| Formula | Symmetry | Case | Theory | Remark | Result | experiment |
|---|---|---|---|---|---|---|
| tetragonal AgScTe2 | I-42d | - | HSE06 | - | volume 34 Å³/atom | - |
| NiSi | Pmmn | - | vdW-DF-cx | doubtful: it includes the strain energy of another functional's geometry | formation energy -0.5 eV/atom | NiSi (Pnma): formation enthalpy -20.5 kcal/mol (298 K, listed as formation energy) |
| rhombohedral Pt7V6 | R-3m | - | r2SCAN | doubtful | density of states within about 0.4 eV of the Fermi level 0.905 states/eV per atom; spin polarisation near the Fermi level 15.65 %; largest spin moment on one atom 2.495 μB | - |
| C10H6Cl2AuI4N2 | P-1 | -3% biaxial strain in the (001) plane | r2SCAN+D3(BJ) | - | longest distance from H to its first shell of neighbours 1.081 Å; strain normal to the (001) plane 4.855 % | - |
| tetra-auricupride (AuCu) | - | +0.8% uniaxial strain along [110] | EAM (force field) | doubtful: it relaxed to a cell whose proportions differ from the given one's by over 8% | energy relative to the unstrained cell 0.226 meV/atom; uniaxial stress, positive in tension 0.639 GPa | - |
| monoclinic AlAsPTl | Cm | - | PBEsol+D3 | - | calculated band gap 0.2 eV | - |
| Zn3P2O8 | P-1 | -2.25% uniaxial strain along [010], other dimensions held | PBEsol | - | calculated smallest direct gap 3.597 eV | - |
| tetragonal AsCuHfSi | P4/nmm | +1.5% shear strain between [001] and [100] | PBEsol | - | density of states within about 0.2 eV of the Fermi level 0.177 states/eV per atom; energy relative to the unstrained cell 0.890 meV/atom; shear stress 1.248 GPa | - |
| HgAlGaSe2Te2 | C2 | - | MACE-MPA-0+D3(BJ) (machine-learned potential) | without LO-TO splitting | highest zone-center phonon frequency 328 cm-1 | - |
| tetragonal AgAl3Pr | I4mm | +0.75% biaxial strain in the (100) plane | PET-OMat-S (machine-learned potential) | - | volume 21 Å³/atom | - |
| tetragonal CoCuIn | I4mm | - | HSE06 | - | density of states within about 0.2 eV of the Fermi level 0.266 states/eV per atom; mean Fermi velocity 7.974 10⁵ m/s; shear modulus (Hill average) 49.55 GPa; Young's modulus (Hill average) 132.6 GPa; elastic constant C11 172.8 GPa; elastic constant C12 108.7 GPa | - |
| tetragonal In5P4Sb | I-4m2 | - | PBE0 | - | calculated band gap 1.3 eV | - |
| In4NP2As | P-4m2 | Pmm2 order with 57% unlike pairs | HISS | - | calculated band gap 0.6 eV | - |
| trigonal O49Zr27 | P3m1 | +0.8% biaxial strain in the (11-20) plane | PBEsol | doubtful: this method may have relaxed the cell to another structure than the given one | calculated band gap 0.0 eV | - |
| rhombohedral Br6KRe | R-3 | -3% biaxial strain in the (0001) plane | revTPSS | - | density of states within about 0.2 eV of the Fermi level 0.595 states/eV per atom; spin polarisation near the Fermi level 100 %; largest spin moment on one atom 1.597 μB | - |
| orthorhombic Cl3PbTl | Pnma | on the lattice of TlPbBr3 | evGW0@PBEsol | doubtful: a control may not isolate what it is meant to, or may not be quite as described | calculated band gap 4.7 eV | - |
| tetragonal Ca4Ga2GeIr4Si | I4mm | - | PBEsol | - | volume 20 Å³/atom | - |
| hexagonal BiCs2PZn2 | P-6m2 | - | TPSS | - | calculated band gap 0.0 eV | - |
| tetragonal CaIn2Pb | P4/mmm | - | HSE06 | - | calculated band gap 0.0 eV | - |
| tetragonal Cl5NbRb2Se | I4mm | - | r2SCAN | - | formation energy -1.8 eV/atom | - |
| monoclinic Ge2IrNi3Si2 | Pm | - | rSCAN | - | density of states within about 0.2 eV of the Fermi level 0.269 states/eV per atom | - |
| orthorhombic CdHgMgTe4Zn | Pmm2 | -2% uniaxial strain along [010] | HSE06 | - | calculated smallest direct gap 1.413 eV | - |
| tetragonal Al5PdY | P4/mmm | +1% uniaxial strain along [100] | LDA | - | density of states within about 0.2 eV of the Fermi level 0.318 states/eV per atom | - |
| triclinic NS2 | P-1 | at 4.5 GPa | PET-OMat-S+D3(BJ) (machine-learned potential) | - | shear modulus (Hill average) 32.50 GPa; Young's modulus (Hill average) 82.17 GPa; Poisson's ratio (Hill average) 0.264 | - |